Simulation summary

- (2×2)-O_hcp/Ru(0001) at θ_O = 0.25, surface Ru atom (bonded to O and 9 Ru, and to Si of the adsorbate; 1.2 Å below the adsorbate-free surface's top heavy atom; one of 2 alike) beside reacted Si2Cl6 (split into Cl4Si2 (on O and Ru) and 2 × Cl (on Ru)), coverage 0.99 per nm²: r2SCAN on r2SCAN+rVV10 geometries (remark: other products may be lower) atoms-in-molecules (AIM) charge on Ru in the ground state 0.06 e, final-state Bader charge of Ru, including the core-hole charge -0.23 e, peak-to-peak variation of the initial-state ruthenium 3d5/2 shift among like atoms 0.19 eV